Tl₃Sr₂PaS₆ in C2/m was studied in r2SCAN+rVV10, where its mean Bader charge (Tl) equals 0.60 e, its mean Bader charge (Sr) equals 1.53 e, its mean Bader charge (Pa) equals 2.33 e and its mean Bader charge (S) equals -1.20 e.
LaCuNb₂O₇Cl in Pbam was studied in r2SCAN+U, where its magnetisation equals 0.066 T.